* CaMg4Pd2 (P42/mnm), (001) surface, 11.0 Å film: hybrid DFT (HSE06) calculated band gap Eg 0.00 eV
* rhombohedral ZnCN2 (R-3m), neutral Zn vacancy, 32-atom supercell, referenced to the pure elements: DFT (r2SCAN) (remark: doubtful) formation energy 4.01 eV
* TiCoSi4 (R-3m), (11-20) surface, 5.4 Å film: optB86b-vdW D(E) averaged from about 0.2 eV below to about 0.2 eV above EF 0.618 states/eV per atom
* trigonal Rb2LiRhH6 (P-3m1), neutral Rh vacancy, 60-atom supercell: TASK calculated widest DOS gap near the Fermi level EF 3.026 eV, calculated gap between the highest occupied and lowest unoccupied levels 0.000 eV
* CuAg3Zn2Si2S8 (P1): DFT (PBEsol) me* 0.20 m0
* trigonal Zr6RuBi2 (P31m): DFT (PBEsol) D(E) averaged from about 0.4 eV below to about 0.4 eV above EF 0.920 states/eV per atom
* tetragonal Nb5AlSn2 (I4/mcm): DFT (r2SCAN) average volume per atom 18.5 Å3/atom
* Ca2AlF8 (C2/m): DFT (r2SCAN) average volume per atom 12.6 Å3/atom
* tetragonal Mg5Zn4Al4 (I4/m): PBEsol+D3(BJ) calculated band gap Eg 0.00 eV
* CsK2Br3 (Immm), (010) surface, 13.7 Å film: hybrid DFT (HSE06) VBM depth below vacuum 6.58 eV
* Ta3Nb4Rh, slab cut parallel to the (110) plane, thickness of about 9 Å, with substitution of the outermost Nb by Zr: HISS workfunction 4.38 eV
* monoclinic BaPdMnGa (Cm): DFT (PBEsol) D(E) averaged from about 0.4 eV below to about 0.4 eV above EF 0.690 states/eV per atom, spin polarization near the Fermi level -26.58 %, maximum atom-resolved spin moment 3.412 μ_B
* Zr5C3N2 (R-3m), neutral Zr vacancy (site 2 of 3), 40-atom cell: DFT (LDA) D(E) averaged from about 0.4 eV below to about 0.4 eV above EF 0.183 states/eV per atom
* orthorhombic ordered CdS0.25Te0.75 (Pmm2), Ga replacing Cd (next to 4 Te), 1 of 16 replaced: DFT (r2SCAN) a 4.517 Å, lattice constant b 9.047 Å, c 6.358 Å, avg. dopant–NN distance (4 neighbors) 2.744 Å, relative change in volume per atom -0.062 %
* monoclinic ordered CdS0.75Te0.25 (Pm), neutral Cd vacancy (site 2 of 4), 32-atom supercell: TM calculated widest DOS gap near the Fermi level EF 1.055 eV, calculated gap between the highest occupied and lowest unoccupied levels 0.000 eV
* tetragonal Ir2NiO6 (100) surface (P42/mnm), 4.4 Å slab: DFT (LDA) (remark: doubtful) workfunction 6.40 eV
* hexagonal Mg3La3AuIn2 (P-62m): HSE03 calculated band gap Eg 0.00 eV
* monoclinic In8Sn3 (C2/m): hybrid DFT (HSE06) calculated band gap Eg 0.00 eV
* tetragonal CuHfP2 (101) surface (P4/nmm), 9.9 Å slab: r2SCAN+SOC workfunction 5.05 eV
* hexagonal TaSi2: hybrid DFT (HSE06) D(E) averaged from about 0.4 eV below to about 0.4 eV above EF 0.259 states/eV per atom
* tetragonal ordered Sr0.5Ca1.5Zn (110) surface (P4/mmm), 10.5 Å slab: PET-OMAD-S (machine-learned potential) surface formation energy 0.47 J/m²
* triclinic NaCuZr2F11 (P-1), neutral F vacancy (site 1 of 6), 30-atom supercell: DFT (r2SCAN) avg. 1NN radial relaxation around the defect (+ outward, − inward) 0.002 Å, maximum displacement of a host atom from its unrelaxed position 1.995 Å
* Ta2Se (P4/nmm), Mg substituting for Ta (13-fold site), 1 in 16: r2SCAN+D3(BJ) energy of substitution -0.26 eV
* monoclinic BaAg2TiF8 (P2/m), vanadium replacing Ti, 1 of 4 replaced: DD-r2SCANH calculated widest DOS gap near the Fermi level EF 4.755 eV, calculated gap between the highest occupied and lowest unoccupied levels 4.755 eV, cell spin magnetic moment 1 μ_B, maximum atom-resolved spin moment 0.856 μ_B